Simulation summary

compound	system	theory	remark	Bader charge of the reacting Cu atom at the transition state [e]	Bader charge of the reacting Ru atom at the transition state [e]	Bader charge of the reacting C atom at the transition state [e]
Cu (111), bare	reaction Ru(tmm)(CO)3 → Ru(tmm)(CO)2* + CO* (Ru(tmm)(CO)3 = tricarbonyl(trimethylenemethane)ruthenium) at a full inhibitor layer of methanethiol (bound by MeSH → CH3S* + ½ H2; 6.1 per nm²), less one molecule per cell,, 1.48 nm² supercell	r²SCAN+rVV10	a spectator ligand has slipped on or left its metal; an unconfirmed saddle; the inhibitors move aside, over an unknown barrier	0.13	0.75	0.68